DFT results

crystal; space group; system; theory; result; experimental value
Cr₂S₃ (chromium sesquisulfide); C2/m; -; r²SCAN+rVV10; formation energy from the elements -1.02 eV per atom; Cr2S3 (phase not stated): formation enthalpy -432.3 kJ/mol (298.15 K)
Ni₂BaGe; Cmcm; -; r2SCAN; "bandwidth of hyperbolic dispersion 0.15 eV; CIELAB chroma C*ab 7; CIE L* 78; red–green coordinate a* -2; CIELAB b* 6; lowest of the three principal plasma energies 0.98 eV"; -
CsTaF₆ (cesium hexafluorotantalate(V)); Iba2; ISPIN = 1; r2SCAN; formation energy from the elements -3.52 eV per atom; -
Ba₂P₇Br; P2₁/m; temperature: 300; Boltzmann equation in PET-MAD, on a structure that the potential relaxed and DFT didn't; "MLIP-BTE ⟨κ_lat⟩ at 300 K 0.56 W/mK; lattice contribution to the thermal conductivity at 300 K, maximum over all directions (Boltzmann transport, machine-learnt potential) 0.60 W/mK; lattice contribution to the thermal conductivity at 300 K, minimized over direction (Boltzmann equation, ML interatomic potential) 0.52 W/mK; highest-to-lowest directional ratio of lattice thermal conductivity κl at 300 K obtained by solving the BTE with a machine learning potential (MLP) 1.14; direction-averaged LTC in the isotopically pure limit at 300 K (MLP-based phonon BTE) 0.56 W/mK; mean relative phonon linewidth at 300 K (BTE, machine-learning potential) 4.4 %"; -
CaMg3GeN4; Cm; -; a calculation of effective masses (r²SCAN on HSE06's structure, without spin-orbit coupling); "⟨mh*⟩ (r²SCAN) 1.21 m_e; electron density-of-states effective mass 0.27 m_e; m*e along the lightest axis 0.21 m_e; largest principal value of the conduction-band effective mass tensor 0.38 m_e; energy separation to the next conduction band at the CBM 2.48 eV; valence-band DOS effective mass 3.56 m_e"; -
K2CeF6; P-62m; -; r2SCAN; "crystal density 4.04 g/cm³; energy relative to competing phases -15 meV/atom; cohesive energy per atom 4.86 eV per atom"; -
anti-K2NiF4-type Ca₄Sb₂O; -; -; an optimally tuned hybrid (PBE-based); "tuned fraction of short-range exact exchange 33.9 %; mean-square spread of the Wannier orbital chosen for optimal tuning 3.69 Å²"; -
Al₃W₂Zr₃B; P6₃/mcm; -; a learned potential, Reuss's bound at 300 K, on a structure that the potential relaxed and DFT didn't; KR (300 K, MLIP) 159.9 GPa; -